DFT results

r²SCAN+rVV10 on r²SCAN geometries run on Mo (Im-3m, no. 229), (100) cleavage through a layer of substitutional Be on Mo sites, 2.52 Be per nm² or 1 per 4 primitive cells of the plane, neutral cell, cut between atomic planes 1.58 Å apart (remark: the same calculation in r2SCAN missed its lab check; r2SCAN probably overstates the clean faces' magnetism) finished: change in relaxed work of separation per Be atom (bulk-to-surface segregation energy, negative if embrittling) = -1.61 eV, relative shift of the relaxed separation work from the pure-crystal value = -8.7 %